Calculated properties

[DFT (r2SCAN)] ZnO (space group P6_3mc) doped with 5.9×10²⁰ cm⁻³ of Ta replacing 1.39% of the Zn atoms, periodic array of neutral dopants, at the undoped r2SCAN lattice, site symmetry 3m (remark: not checked against measurements; another form is close in energy, and other methods may prefer it): SOC correction to EF − EC in a rigid-band model of the pristine host at equal electron density = 0.000 eV